Simulation summary

The vacancy-nitrogen pair (VC–NC) in 3C-SiC (3C polytype, charge 0, spin 1/2, about Cs symmetry, nucleus: C with 4 Si at 1.87 to 2.02 Å, 3.43 Å from the atom with the most spin, mean of 2 alike) was studied in r2SCAN on HSE06 geometries (remark: in a test radical the isotropic part was over 25% off the all-electron value), where its isotropic ¹³C hyperfine coupling constant equals 45.3 MHz and its ¹³C anisotropic hyperfine parameter b (A∥ = a + 2b) equals 4.81 MHz.
Within HSE06, hexagonal Pb3AlZr5 (P6_3/mcm) (r2SCAN structure) is found to have a ballistic-limit conductance per cross-sectional area, current crossing the (0001) plane of 0.448 ×10¹⁵ S/m², a ballistic-limit conductance per cross-sectional area, current crossing the (10-10) plane of 0.222 ×10¹⁵ S/m², a ballistic-limit conductance per cross-sectional area, current crossing the (11-20) plane of 0.223 ×10¹⁵ S/m² and a ballistic-limit conductance per cross-sectional area, current crossing the (10-11) plane of 0.390 ×10¹⁵ S/m².